DFT results

compound & symmetry & case & theory & remark & result \\
\hline
MgCd5ZnTe7 & R3m & S substituting for Te (site 5 of 7), 1 in 21 & PBE0 & - & computed largest eigenvalue gap in the neighborhood of the Fermi level 2.244 eV; computed energy gap between occupied and unoccupied states 2.244 eV \\
Ni2 Pt1 Sn4(0001) & R-3m, No. 166 & 8.9 Å slab & HISS & - & near-Fermi-level density of states (DOS, window half-width ≈ 0.2 eV) 0.418 states/eV per atom \\
Ga3 Pt2 Sc3(10-10) & P-62m, No. 189 & 18.3 Å slab & GGA-PBEsol & - & computed bandgap energy 0.00 eV \\
Ag2In4BiSbTe4 & C222 & - & r²SCAN & - & average distance between Bi and its 4 nearest neighbours 2.884 Å \\
Co1 Pt2(001) & I4_1/amd, No. 141 & 22.9 Å slab & r2SCAN+rVV10 & - & total magnetic moment per atom 0.94 μB/atom \\
Ir2 La2 P3 Pt2(100) & I-4m2, No. 119 & 6.1 Å slab & HISS & - & near-Fermi-level density of states (DOS, window half-width ≈ 0.2 eV) 0.469 states/eV per atom \\
Ba2 Mg1 O6 Ru1 & Fm-3m, No. 225 & Sn incorporated on the Mg sublattice, sublattice concentration 1/4 & PBEsol+DMFT & not the ground state & highest long-lived on-site d-electron moment in the paramagnetic (PM) phase 1.869 Bohr magnetons; largest instantaneous d-electron local moment 2.343 Bohr magnetons \\
Ag2 Al1 Sc2 & Cmmm, No. 65 & - & vdW-DF3-opt1 & - & computed bandgap energy 0.00 eV \\
In4 S1 Se1 Te4 & Cm, No. 8 & - & LDA & - & volume per atom 26.9 A^3/atom \\
Cu1 Ni1 Zr2(010) & P2_1/m, No. 11 & 6.2 Å slab & BLYP & - & WF 3.02 eV \\
Hf2Zn3Al3 & Pmmm & Ni substituting for Zn (next to 4 Al, 4 Hf and 4 Zn), 1 in 12 & HSE & doubtful: the average over energy may be far from the value at the Fermi level itself, and can even change the other way & near-Fermi-level density of states (DOS, window half-width ≈ 0.4 eV) 0.243 states/eV per atom \\
Ga3 Ir1 Y2 & P6_3/mmc, No. 194 & - & GGA-PBEsol & - & c33 247.6 GPa; c44 89.31 GPa; Poisson's ratio from the Hill-averaged bulk and shear moduli 0.236; longitudinal sound velocity vl (polycrystalline) 4.919 km s⁻¹; transverse acoustic velocity vT in polycrystalline form 2.891 km s⁻¹; θD from elastic constants 362.9 K \\
Ca2 Mg1 Rh2 & P4/mbm, No. 127 & - & TM & - & near-Fermi-level density of states (DOS, window half-width ≈ 0.2 eV) 0.376 states/eV per atom \\
Ag1 Co1 Y2 & P4/mmm, No. 123 & Ni incorporated on the Co sublattice, sublattice concentration 1/8 & LDA & doubtful: it includes the strain energy of another functional's geometry & substitution energy E_sub -0.42 eV \\
Al4 Co5 Ru1 Ti1 W1 & Pmmm, No. 47 & - & PET-OMat-S (machine-learned potential) & - & transverse acoustic velocity vT in polycrystalline form 3.061 km s⁻¹; θD from elastic constants 437.1 K \\
Cl6 Cr1 Rb1 V1(11-20) & P312, No. 149 & 6.2 Å slab & HSE & - & total magnetic moment per atom 0.67 μB/atom \\
Nb1 V2(10-10) & P6_3/mmc, No. 194 & 13.1 Å slab & GGA-PBEsol & - & near-Fermi-level density of states (DOS, window half-width ≈ 0.2 eV) 1.113 states/eV per atom \\
Sc4FeBi & C2/c & (010) surface, 12.4 Å film & GGA-PBEsol & - & WF 3.29 eV \\
Mg2CdZnSe4 & Cm & - & r2SCAN+D3(BJ) & - & hole effective mass (harmonic mean over directions) 0.454 m_e \\
Ge1 Ti1 Zr1 & Ima2, No. 46 & - & MS2 & doubtful: it includes the strain energy of another functional's geometry & formation energy -0.70 eV atom⁻¹ \\
Au8 Ga3 Sn2(100) & C2/m, No. 12 & 13.4 Å slab & HSE & - & computed bandgap energy 0.00 eV \\
Ge1 Se3 Te3 Y8 & R-3m, No. 166 & I incorporated on the Te sublattice, sublattice concentration 1/6 & r2SCAN+D3(BJ) & - & near-Fermi-level density of states (DOS, window half-width ≈ 0.4 eV) 0.427 states/eV per atom \\
La3 Ni8 Sc1 & Cm, No. 8 & neutral Ni vacancy (site 1 of 4), pure-element reservoirs, 36-atom supercell & r²SCAN & - & formation energy E_f 1.23 eV \\
As5 Sc4 Ti1(110) & I4/m, No. 87 & 11.9 Å slab & GGA-PBEsol & - & WF 3.88 eV \\